{"compound": "L12 TiAl3", "space_group": "Pm-3m", "method": "PBE", "electronic density of states near the Fermi level (within about 0.2 eV) [states/eV per atom]": 0.580, "⟨vF⟩ [10⁵ m/s]": 5.123}
{"compound": "NiGe", "space_group": "P2_13", "method": "WC", "electronic density of states near the Fermi level (within about 0.2 eV) [states/eV per atom]": 0.389}
{"compound": "Y2Re4SnGeC2", "space_group": "Amm2", "method": "PBEsol", "electronic density of states near the Fermi level (within about 0.2 eV) [states/eV per atom]": 0.646}
{"compound": "Ga2NP", "space_group": "P3m1", "method": "PBEsol", "electronic density of states near the Fermi level (within about 0.2 eV) [states/eV per atom]": 0.086}